{"compound": "SrHfRu2Ge2", "space_group": "Pmn21", "system": "(100) surface, 8.8 Å film", "method": "PBE", "electron work function [eV]": 3.30}
{"compound": "TaRu3 intermetallic", "space_group": "Pm-3m", "system": "(111) surface, 8.9 Å thick", "method": "WC", "electron work function [eV]": 4.82}